Q: What does r2SCAN+rVV10 give for tricarbonyl(1,3-cyclohexadiene)ruthenium adsorbed on a full inhibitor layer of 3-hexyne (bound by hexyne → C6H9* + ½ H2; 2.8 per nm²), less one molecule per cell, on pristine TiN(100) (supercell area of 1.78 nm²) (remark: not checked against measurements)?
A: The molecular adsorption energy (negative if bound) is -0.93 eV.

Q: What does r2SCAN+rVV10 give for tricarbonyl(trimethylenemethane)ruthenium adsorbed on a full inhibitor layer of (dimethylamino)dimethyl(3,3,3-trifluoropropyl)silane (bound by SiMe2(C2H4CF3)(NMe2) + H* → SiC5H10F3* + C2H7N; 2.1 per nm²), less one molecule per cell, on amorphous SiO2 film surface with an areal OH density of 4.1/nm² (supercell area of 1.45 nm²) (remark: not checked against measurements; one patch of a glass that a learned potential made; the slab has a lower form)?
A: The molecular adsorption energy (negative if bound) is -0.66 eV.

Task: estimate the optB88-vdW//r2SCAN+rVV10 result for tetrakis(dimethylamido)hafnium adsorbed on a full inhibitor layer of aniline (bound by aniline → C6H6N* + ½ H2; 3.3 per nm²) on bare Ru(10-10) (0.92 nm² cell) (remark: not checked against measurements; crowded by its periodic images; its electronic state is in doubt; r2SCAN+rVV10's magnetism here may be an artefact).
Answer: molecular adsorption energy (negative if bound) -1.23 eV

Task: estimate the optB88-vdW//r2SCAN+rVV10 result for trichloro(cyclopentadienyl)hafnium adsorbed on a full inhibitor layer of butanethiol (bound by BuSH + OH* → C4H9S* + H2O; 3.3 per nm²), less one molecule per cell, on amorphous HfO2 with 6.7 OH per nm² (1.19 nm² cell) (remark: not checked against measurements; one patch of a glass that a learned potential made).
Answer: molecular adsorption energy (negative if bound) -1.55 eV

Task: estimate the r2SCAN+rVV10 result for MoOF4 adsorbed on a full inhibitor layer of butanethiol (bound by BuSH → C4H9S* + ½ H2; 6.1 per nm²), less one molecule per cell, on W(110) (clean surface) (supercell area of 1.48 nm²) (remark: not checked against measurements; it binds more strongly between the inhibitors; the adsorbed precursor is ionized, so this holds only at about one per cell; the reference layer relaxed to a lower form).
Answer: molecular adsorption energy (negative if bound) -1.77 eV

Q: What does rev-vdW-DF2//r2SCAN+rVV10 give for triisobutylaluminium adsorbed on a full inhibitor layer of (dimethylamino)trimethylsilane (bound by SiMe3(NMe2) → SiC5H14N* + ½ H2; 2.0 per nm²), less one molecule per cell, on Mo(110) (clean surface) (supercell area of 1.54 nm²) (remark: not checked against measurements)?
A: The molecular adsorption energy (negative if bound) is -1.90 eV.

Task: estimate the optB88-vdW//r2SCAN+rVV10 result for (cyclopentadienyl)trimethoxohafnium adsorbed on a full inhibitor layer of aniline (bound by aniline → C6H6N* + ½ H2; 5.4 per nm²), less one molecule per cell, on Cu(111) (clean surface) (supercell area of 1.48 nm²) (remark: not checked against measurements).
Answer: molecular adsorption energy (negative if bound) -0.73 eV